DFT results

According to DFT-PBE, orthorhombic La₂ScTaO₇ in No. 65 has an electron effective mass of 1.87 m_e.
At the revTPSS level, orthorhombic Zr₂GeSiO₈ in No. 44 shows an electron effective mass of 0.44 m_e.
According to r2SCAN+rVV10, rhombohedral ScAlN₂ in No. 166 (ε_biax = +1% in the (101̄0) plane) (remark: doubtful) has an electron effective mass of 0.39 m_e.
As measured, unstrained TiO2 (anatase, I41/amd) has an electron mass of 1 m_e (approximate). At the DFT-PBE level, anatase TiO2 in I41/amd (-3% biaxial strain in the (100) plane) shows an electron effective mass of 0.56 m_e.
At the DFT-PBEsol level, GeCS4 in I-4 shows an electron effective mass of 0.81 m_e.
At the DFT (LDA) level, orthorhombic CdZn₆O₇ in No. 44 (fixed MgZn₆O₇ cell) shows an electron effective mass of 0.13 m_e.
At the non-SCC DFTB+LJ (tight binding) level, an atomically thin sheet of MoS₂ (+1.2% equibiaxial in-plane strain) shows an electron effective mass of 0.57 m_e.
According to DFT (LDA), monoclinic Lu₃In₂N₅ in No. 12 has an electron effective mass of 0.38 m_e.
At the DFT-PBE level, rhombohedral La₃LuO₆ in No. 148 shows an electron effective mass of 0.59 m_e.
At the DFT-PBEsol level, Pd3Nb2Se8 in Pbam (-2.4% uniaxial strain along [100]) shows an electron effective mass of 0.50 m_e.
At the rev-vdW-DF2 level, monoclinic YNbO₄ in No. 4 (ε_biax = -3% in the (001) plane) shows an electron effective mass of 1.67 m_e.
At the DFT-PBE level, monoclinic ScGaAl₂N₄ in No. 6 shows an electron effective mass of 0.27 m_e.
At the DFT-PBE level, orthorhombic Ba₂ZrTiO₆ in No. 25 (ε_biax = -0.75% in the (001) plane) shows an electron effective mass of 0.73 m_e.
According to DFT-r2SCAN, tetragonal BaTi₂SnO₆ in No. 123 (fixed SrTi₂SnO₆ cell) (remark: doubtful) has an electron effective mass of 0.65 m_e.
According to DFT-PBE, Ba2MnSnO6 in P-3m1 (remark: doubtful) has an electron effective mass of 1.72 m_e.
At the DFT-PBEsol level, orthorhombic NaLiGa₂Se₄ in No. 20 shows an electron effective mass of 0.24 m_e.